transition state for diffusion of F into the stepped Mo(321) surface, 1.8 F/nm², most stable surface site ↔ most stable subsurface site within the top 2.15 Å
functional: rev-vdW-DF2
perpendicular height of fluorine measured from the outermost atoms of the clean surface: -2.37 Å
shortest F–Mo distance: 2.06 Å
F Bader charge: -0.82 e

interstitial F in the W(110) subsurface, 1.8 × 10¹⁴ F atoms/cm², most stable position down to a depth of 2.15 Å
functional: rev-vdW-DF2
perpendicular height of fluorine measured from the outermost atoms of the clean surface: -0.59 Å
shortest F–W distance: 2.11 Å
F Bader charge: -0.83 e

F in place of one Si atom 4.4 Å below the Si-terminated C54-TiSi2(111) surface, axes a < b < c
functional: rev-vdW-DF2
remark: the clean surface is partly reconstructed
perpendicular height of fluorine measured from the outermost atoms of the clean surface: -4.62 Å
F off-centering distance: 0.67 Å
shortest F–Ti distance: 2.08 Å
F Bader charge: -0.80 e
maximal displacement magnitude among host atoms: 0.20 Å

single F-for-Si substitution 4.9 Å under the mixed Ni–Si termination of NiSi(111), axes chosen so that b < a < c
functional: rev-vdW-DF2
perpendicular height of fluorine measured from the outermost atoms of the clean surface: -5.10 Å
F off-centering distance: 0.41 Å
shortest F–Ni distance: 2.11 Å
F Bader charge: -0.73 e
maximal displacement magnitude among host atoms: 0.12 Å